First-principles data

ordered Si0.5Ge0.5C [P-4m2]
functional: r2SCAN+D3(BJ)
mixing energy relative to SiC and GeC in the F-43m structure: 6.585 meV atom⁻¹